Simulation summary

## Cu2HgGeSeS3 (Cm)
DFT (r2SCAN) results
u_rms(Ge) along a at 298 K: 0.089 Å
rms displacement u_rms of Ge along [010] at T = 298 K: 0.093 Å
rms displacement of Ge along c at 298 K: 0.091 Å
u_rms(Se) along a at 298 K: 0.096 Å
rms displacement u_rms of Se along [010] at T = 298 K: 0.107 Å
rms displacement of Se along c at 298 K: 0.109 Å

## Sc4In2O9 (P-3c1)
DFT (r2SCAN) results
rms displacement of Sc along c at 298 K: 0.065 Å
rms vibrational amplitude of scandium in a direction perpendicular to c at 298 K: 0.064 Å
rms displacement of In along c at 298 K: 0.066 Å
rms vibrational amplitude of indium in a direction perpendicular to c at 298 K: 0.062 Å
rms displacement of O along c at 298 K: 0.077 Å
rms vibrational amplitude of oxygen in a direction perpendicular to c at 298 K: 0.072 Å

## Li2CuW2O8 (P-1)
DFT (r2SCAN) results
u_rms(W) along a at 298 K: 0.066 Å
rms displacement u_rms of W along [010] at T = 298 K: 0.064 Å
rms displacement of W along c at 298 K: 0.069 Å
u_rms(O) along a at 298 K: 0.085 Å
rms displacement u_rms of O along [010] at T = 298 K: 0.083 Å
rms displacement of O along c at 298 K: 0.089 Å

## AgCu2PS4 (Pmn21)
DFT (r2SCAN) results
u_rms(Ag) along a at 298 K: 0.167 Å
rms displacement u_rms of Ag along [010] at T = 298 K: 0.164 Å
rms displacement of Ag along c at 298 K: 0.132 Å
u_rms(Cu) along a at 298 K: 0.125 Å
rms displacement u_rms of Cu along [010] at T = 298 K: 0.133 Å
rms displacement of Cu along c at 298 K: 0.121 Å

## Gd(SO4)F (Pnma)
DFT (r2SCAN) results
u_rms(Gd) along a at 298 K: 0.070 Å
rms displacement u_rms of Gd along [010] at T = 298 K: 0.078 Å
rms displacement of Gd along c at 298 K: 0.072 Å
u_rms(S) along a at 298 K: 0.080 Å
rms displacement u_rms of S along [010] at T = 298 K: 0.088 Å
rms displacement of S along c at 298 K: 0.067 Å

## Na2Dy2B2TeO10 (P21/c)
DFT (r2SCAN) results
u_rms(O) along a at 298 K: 0.086 Å
rms displacement u_rms of O along [010] at T = 298 K: 0.091 Å
rms displacement of O along c at 298 K: 0.085 Å

## CuMg2V2O8 (P21/c)
DFT (r2SCAN) results
u_rms(Cu) along a at 298 K: 0.091 Å
rms displacement u_rms of Cu along [010] at T = 298 K: 0.062 Å
rms displacement of Cu along c at 298 K: 0.081 Å
u_rms(Mg) along a at 298 K: 0.080 Å
rms displacement u_rms of Mg along [010] at T = 298 K: 0.082 Å
rms displacement of Mg along c at 298 K: 0.073 Å

## LuCoGa5 (P4/mmm)
DFT (r2SCAN) results
rms displacement of Lu along c at 298 K: 0.066 Å
rms vibrational amplitude of lutetium in a direction perpendicular to c at 298 K: 0.066 Å
rms displacement of Co along c at 298 K: 0.076 Å
rms vibrational amplitude of cobalt in a direction perpendicular to c at 298 K: 0.068 Å
rms displacement of Ga along c at 298 K: 0.083 Å
rms vibrational amplitude of gallium in a direction perpendicular to c at 298 K: 0.090 Å

## RbPSeS2 (Immm)
r2SCAN+rVV10 results
u_rms(Se) along a at 298 K: 0.186 Å
rms displacement u_rms of Se along [010] at T = 298 K: 0.146 Å
rms displacement of Se along c at 298 K: 0.140 Å
u_rms(S) along a at 298 K: 0.157 Å
rms displacement u_rms of S along [010] at T = 298 K: 0.192 Å
rms displacement of S along c at 298 K: 0.166 Å

## V3SiC (Cmcm)
DFT (r2SCAN) results
u_rms(V) along a at 298 K: 0.054 Å
rms displacement u_rms of V along [010] at T = 298 K: 0.063 Å
rms displacement of V along c at 298 K: 0.058 Å
u_rms(Si) along a at 298 K: 0.062 Å
rms displacement u_rms of Si along [010] at T = 298 K: 0.062 Å
rms displacement of Si along c at 298 K: 0.058 Å

## EuCdB5O10 (P21/c)
DFT (r2SCAN) results
u_rms(B) along a at 298 K: 0.073 Å
rms displacement u_rms of B along [010] at T = 298 K: 0.068 Å
rms displacement of B along c at 298 K: 0.073 Å
u_rms(O) along a at 298 K: 0.081 Å
rms displacement u_rms of O along [010] at T = 298 K: 0.077 Å
rms displacement of O along c at 298 K: 0.082 Å

## TlV5S8 (Cm)
DFT (r2SCAN) results
u_rms(S) along a at 298 K: 0.081 Å
rms displacement u_rms of S along [010] at T = 298 K: 0.078 Å
rms displacement of S along c at 298 K: 0.084 Å

## MgMnIn4Se8 (R3m)
r2SCAN+rVV10 results
rms displacement of Se along c at 298 K: 0.110 Å
rms vibrational amplitude of selenium in a direction perpendicular to c at 298 K: 0.117 Å

## Ba2Bi2Si4O13 (C2/c)
DFT (r2SCAN) results
u_rms(Ba) along a at 298 K: 0.103 Å
rms displacement u_rms of Ba along [010] at T = 298 K: 0.095 Å
rms displacement of Ba along c at 298 K: 0.086 Å
u_rms(Bi) along a at 298 K: 0.081 Å
rms displacement u_rms of Bi along [010] at T = 298 K: 0.087 Å
rms displacement of Bi along c at 298 K: 0.077 Å

## Mg2Ga2Se3S2 (P-3m1)
r2SCAN+rVV10 results
rms displacement of S along c at 298 K: 0.100 Å
rms vibrational amplitude of sulfur in a direction perpendicular to c at 298 K: 0.106 Å

## Zr3Ni4Bi2Sb2 (I-42m)
DFT (r2SCAN) results
rms displacement of Zr along c at 298 K: 0.067 Å
rms vibrational amplitude of zirconium in a direction perpendicular to c at 298 K: 0.065 Å
rms displacement of Ni along c at 298 K: 0.073 Å
rms vibrational amplitude of nickel in a direction perpendicular to c at 298 K: 0.073 Å
rms displacement of Bi along c at 298 K: 0.063 Å
rms vibrational amplitude of bismuth in a direction perpendicular to c at 298 K: 0.080 Å